{"compound": "single Pt adatom at a close-packed step of Rh(100)", "method": "PBEsol", "energy at the step's foot relative to the terrace [eV]": -0.433}
{"compound": "single Nb adatom at a close-packed step of Ir(100)", "method": "RPBE", "energy at the step's foot relative to the terrace [eV]": -0.269}